Formula & Symmetry & Method & Result \\
\hline
CaY₂Ni₉ & R3m & r2SCAN & number of electrons in occupied 4d states per Y atom 2.3; normalized first moment of the occupied Y 4d projected density of states about EF -2.66 eV; number of electrons in occupied 3d states per Ni atom 8.9; normalized first moment of the occupied Ni 3d projected density of states about EF -1.93 eV \\
NbFeRuZn & I-4m2 & r2SCAN & number of electrons in occupied 4d states per Nb atom 4.5; normalized first moment of the occupied Nb 4d projected density of states about EF -2.64 eV; number of electrons in occupied 3d states per Fe atom 6.7; normalized first moment of the occupied Fe 3d projected density of states about EF -2.70 eV; number of electrons in occupied 4d states per Ru atom 7.5; normalized first moment of the occupied Ru 4d projected density of states about EF -2.54 eV \\
RhBi₂ & P2₁/c & r2SCAN & number of electrons in occupied 4d states per Rh atom 8.4; normalized first moment of the occupied Rh 4d projected density of states about EF -2.56 eV; number of electrons in occupied 6s states per Bi atom 1.8; normalized first moment of the occupied Bi 6s projected density of states about EF -11.06 eV; number of electrons in occupied 6p states per Bi atom 3.1; normalized first moment of the occupied Bi 6p projected density of states about EF -2.98 eV \\
Mg₂NbNi₃Sb₃ & Cc & r2SCAN & number of electrons in occupied 5p states per Sb atom 4.1; antimony 5p band centre (filled states only, valence band top at zero) -3.74 eV \\
Pd₂Pt₃Sn₂ & C2/m & r2SCAN & number of electrons in occupied 5p states per Sn atom 2.5; normalized first moment of the occupied Sn 5p projected density of states about EF -4.28 eV \\
C₁₅H₂₀O₄ & P2₁ & r²SCAN+rVV10 & number of electrons in occupied 2p states per C atom 2.8; carbon 2p band centre (filled states only, valence band top at zero) -4.36 eV; number of electrons in occupied 1s states per H atom 0.7; hydrogen 1s band centre (filled states only, valence band top at zero) -4.61 eV; number of electrons in occupied 2p states per O atom 4.6; oxygen 2p band centre (filled states only, valence band top at zero) -3.44 eV \\
La₃Sb & Pm-3m & r²SCAN+rVV10 & number of electrons in occupied 5p states per Sb atom 3.5; normalized first moment of the occupied Sb 5p projected density of states about EF -2.82 eV \\
Ta₂CoRhGe₂ & Pm & r2SCAN & number of electrons in occupied 4s states per Ge atom 1.4; germanium 4s band centre (filled states only, valence band top at zero) -9.00 eV; number of electrons in occupied 4p states per Ge atom 3.1; germanium 4p band centre (filled states only, valence band top at zero) -3.07 eV \\
Na₃Pu₃SnSe₈ & R-3m & r²SCAN+rVV10 & number of electrons in occupied 6d states per Pu atom 2.0; number of electrons in occupied 5f states per Pu atom 5.2; normalized first moment of the occupied Pu 5f projected density of states about EF -0.97 eV; number of electrons in occupied 5s states per Sn atom 1.3; normalized first moment of the occupied Sn 5s projected density of states about EF -7.52 eV; number of electrons in occupied 5p states per Sn atom 1.9 \\
Hf2CoSb & P21/m & r2SCAN & number of electrons in occupied 5p states per Sb atom 3.7; normalized first moment of the occupied Sb 5p projected density of states about EF -3.88 eV \\
C12H19NOZn & P-1 & r²SCAN+rVV10 & number of electrons in occupied 2p states per N atom 3.7; nitrogen 2p band centre (filled states only, valence band top at zero) -5.27 eV; number of electrons in occupied 1s states per H atom 0.7; hydrogen 1s band centre (filled states only, valence band top at zero) -5.59 eV; number of electrons in occupied 3d states per Zn atom 9.9; zinc 3d band centre (filled states only, valence band top at zero) -4.85 eV \\
Mn₄NiPt₅ & Pmmm & r2SCAN & number of electrons in occupied 3d states per Mn atom 5.5; normalized first moment of the occupied Mn 3d projected density of states about EF -3.29 eV; number of electrons in occupied 3d states per Ni atom 8.7; normalized first moment of the occupied Ni 3d projected density of states about EF -1.89 eV; number of electrons in occupied 5d states per Pt atom 9.1; normalized first moment of the occupied Pt 5d projected density of states about EF -3.63 eV \\
C₈H₁₀Cl₂MnN₄O₂ & C2/c & r²SCAN+rVV10 & number of electrons in occupied 2p states per N atom 3.2; nitrogen 2p band centre (filled states only, valence band top at zero) -5.27 eV; number of electrons in occupied 1s states per H atom 0.5; hydrogen 1s band centre (filled states only, valence band top at zero) -7.09 eV; number of electrons in occupied 3p states per Cl atom 5.7; chlorine 3p band centre (filled states only, valence band top at zero) -2.54 eV \\
C14H9ClN4O2 & P21 & r²SCAN+rVV10 & number of electrons in occupied 2p states per C atom 2.8; carbon 2p band centre (filled states only, valence band top at zero) -4.98 eV; number of electrons in occupied 1s states per H atom 0.7; hydrogen 1s band centre (filled states only, valence band top at zero) -6.01 eV; number of electrons in occupied 2p states per O atom 4.3; oxygen 2p band centre (filled states only, valence band top at zero) -3.99 eV \\
CaYAgTe₃ & Cmcm & r²SCAN+rVV10 & number of electrons in occupied 4d states per Ag atom 9.9; silver 4d band centre (filled states only, valence band top at zero) -4.62 eV; number of electrons in occupied 4d states per Y atom 1.9; number of electrons in occupied 5s states per Te atom 1.8; tellurium 5s band centre (filled states only, valence band top at zero) -11.06 eV; number of electrons in occupied 5p states per Te atom 4.9 \\
LaAu₂AlGe & P4/nmm & r2SCAN & number of electrons in occupied 5d states per La atom 2.2; normalized first moment of the occupied La 5d projected density of states about EF -2.51 eV; number of electrons in occupied 4f states per La atom 0.2; normalized first moment of the occupied La 4f projected density of states about EF -1.96 eV; number of electrons in occupied 5d states per Au atom 9.5; normalized first moment of the occupied Au 5d projected density of states about EF -5.35 eV \\
K₂Sb₂SeS₃ & P1 & r²SCAN+rVV10 & number of electrons in occupied 3p states per K atom 6.0; potassium 3p band centre (filled states only, valence band top at zero) -13.18 eV; number of electrons in occupied 5s states per Sb atom 1.8; antimony 5s band centre (filled states only, valence band top at zero) -8.35 eV; number of electrons in occupied 5p states per Sb atom 2.5; number of electrons in occupied 4p states per Se atom 4.7 \\
Ca₁₀Bi₄O₃ & I4/mmm & r²SCAN+rVV10 & number of electrons in occupied 6s states per Bi atom 1.8; normalized first moment of the occupied Bi 6s projected density of states about EF -12.05 eV; number of electrons in occupied 6p states per Bi atom 4.9; normalized first moment of the occupied Bi 6p projected density of states about EF -3.55 eV; number of electrons in occupied 2p states per O atom 5.4; normalized first moment of the occupied O 2p projected density of states about EF -6.01 eV \\
Li₂SrSnO₄ & I-42m & r2SCAN & number of electrons in occupied 5s states per Sn atom 0.7; tin 5s band centre (filled states only, valence band top at zero) -5.06 eV; number of electrons in occupied 5p states per Sn atom 1.0; tin 5p band centre (filled states only, valence band top at zero) -2.53 eV; number of electrons in occupied 2p states per O atom 5.2; oxygen 2p band centre (filled states only, valence band top at zero) -1.19 eV \\
Yb₄Bi₃ & I-43d & r²SCAN+rVV10 & number of electrons in occupied 5d states per Yb atom 1.6; number of electrons in occupied 4f states per Yb atom 13.7; normalized first moment of the occupied Yb 4f projected density of states about EF -0.42 eV; number of electrons in occupied 6s states per Bi atom 1.4; normalized first moment of the occupied Bi 6s projected density of states about EF -10.76 eV; number of electrons in occupied 6p states per Bi atom 3.7 \\
ordered AgGa₂.₅Al₂.₅ & C2/m & r2SCAN & number of electrons in occupied 3p states per Al atom 2.0; normalized first moment of the occupied Al 3p projected density of states about EF -4.51 eV \\
Zn₃V₂TeO₁₀ & P2₁/c & r2SCAN & number of electrons in occupied 3d states per Zn atom 9.9; zinc 3d band centre (filled states only, valence band top at zero) -4.14 eV; number of electrons in occupied 3d states per V atom 2.9; vanadium 3d band centre (filled states only, valence band top at zero) -3.17 eV; number of electrons in occupied 5s states per Te atom 1.4; tellurium 5s band centre (filled states only, valence band top at zero) -7.83 eV \\
ScMgZr₂ & Pmm2 & r2SCAN & number of electrons in occupied 3d states per Sc atom 1.9; normalized first moment of the occupied Sc 3d projected density of states about EF -0.97 eV; number of electrons in occupied 4d states per Zr atom 3.3; normalized first moment of the occupied Zr 4d projected density of states about EF -1.17 eV \\
NaCeCuCl₆ & C2/c & r²SCAN+rVV10 & number of electrons in occupied 5d states per Ce atom 1.7; number of electrons in occupied 4f states per Ce atom 1.0; normalized first moment of the occupied Ce 4f projected density of states about EF -0.91 eV; number of electrons in occupied 3d states per Cu atom 9.5; normalized first moment of the occupied Cu 3d projected density of states about EF -2.22 eV; number of electrons in occupied 3p states per Cl atom 5.5 \\
Na₃Mn₃CrSe₈ & R-3m & r2SCAN & number of electrons in occupied 3d states per Mn atom 5.3; normalized first moment of the occupied Mn 3d projected density of states about EF -3.56 eV; number of electrons in occupied 3d states per Cr atom 4.7; normalized first moment of the occupied Cr 3d projected density of states about EF -2.19 eV; number of electrons in occupied 4p states per Se atom 4.8; normalized first moment of the occupied Se 4p projected density of states about EF -2.89 eV \\
K₃RhF₆ & C2/m & r2SCAN & number of electrons in occupied 3p states per K atom 6.0; potassium 3p band centre (filled states only, valence band top at zero) -12.30 eV; number of electrons in occupied 4d states per Rh atom 7.1; rhodium 4d band centre (filled states only, valence band top at zero) -1.76 eV; number of electrons in occupied 2p states per F atom 5.7; fluorine 2p band centre (filled states only, valence band top at zero) -4.01 eV \\
LaPt2Zn3 & C2/m & r2SCAN & number of electrons in occupied 5d states per La atom 2.2; normalized first moment of the occupied La 5d projected density of states about EF -2.68 eV; number of electrons in occupied 4f states per La atom 0.2; normalized first moment of the occupied La 4f projected density of states about EF -2.14 eV; number of electrons in occupied 5d states per Pt atom 9.2; normalized first moment of the occupied Pt 5d projected density of states about EF -3.42 eV \\
Pd₅GaBi & P4/mmm & r2SCAN & number of electrons in occupied 4d states per Pd atom 9.3; normalized first moment of the occupied Pd 4d projected density of states about EF -2.98 eV; number of electrons in occupied 4s states per Ga atom 1.2; normalized first moment of the occupied Ga 4s projected density of states about EF -6.82 eV; number of electrons in occupied 4p states per Ga atom 2.0; normalized first moment of the occupied Ga 4p projected density of states about EF -4.10 eV \\
La₄Sb₃O₄ & Amm2 & r2SCAN & number of electrons in occupied 5p states per Sb atom 3.6; normalized first moment of the occupied Sb 5p projected density of states about EF -2.09 eV; number of electrons in occupied 2p states per O atom 4.7; normalized first moment of the occupied O 2p projected density of states about EF -4.03 eV \\
HfFe₂Pd₉ & P4/mmm & r2SCAN & number of electrons in occupied 5d states per Hf atom 2.7; normalized first moment of the occupied Hf 5d projected density of states about EF -3.26 eV; number of electrons in occupied 3d states per Fe atom 6.3; normalized first moment of the occupied Fe 3d projected density of states about EF -4.20 eV; number of electrons in occupied 4d states per Pd atom 9.3; normalized first moment of the occupied Pd 4d projected density of states about EF -2.99 eV \\
V12GaSn3 & Pmmm & r2SCAN & number of electrons in occupied 3d states per V atom 4.0; normalized first moment of the occupied V 3d projected density of states about EF -1.49 eV; number of electrons in occupied 4s states per Ga atom 1.2; normalized first moment of the occupied Ga 4s projected density of states about EF -7.12 eV; number of electrons in occupied 4p states per Ga atom 2.8; normalized first moment of the occupied Ga 4p projected density of states about EF -2.69 eV \\
CaPd3Sn2 & C2/m & r2SCAN & number of electrons in occupied 4d states per Pd atom 9.4; normalized first moment of the occupied Pd 4d projected density of states about EF -3.12 eV; number of electrons in occupied 5s states per Sn atom 1.5; normalized first moment of the occupied Sn 5s projected density of states about EF -7.66 eV; number of electrons in occupied 5p states per Sn atom 2.9; normalized first moment of the occupied Sn 5p projected density of states about EF -2.95 eV \\